We ran GGA-PBEsol on Cu2 Lu1 Pd2 in Cmmm and found that its shear modulus is 60 GPa and its Young's modulus is 158 GPa. We ran r²SCAN on Ca4HfN4 in P-1 and found that its shear modulus is 45 GPa and its Young's modulus is 115 GPa. When Co3 Ru1 in P-6m2 is calculated with r²SCAN, the shear modulus is 115 GPa and the Young's modulus is 297 GPa. We ran r²SCAN on Cu1 Ni2 Ra2 in P-3m1 and found that its shear modulus is 12 GPa and its Young's modulus is 31 GPa. When Ba2 Bi1 Hg1 O6 in Fm-3m is calculated with r2SCAN+rVV10, the shear modulus is 18 GPa and the Young's modulus is 52 GPa. When ThNiPb in F-43m is calculated with r²SCAN, the shear modulus is 51 GPa and the Young's modulus is 131 GPa. We ran r²SCAN on Ga4 Ru4 Sc1 in I4/mmm and found that its shear modulus is 37 GPa and its Young's modulus is 103 GPa. We ran r²SCAN on Be2 C1 Ga1 Ta3 in Fd-3m and found that its shear modulus is 148 GPa and its Young's modulus is 358 GPa.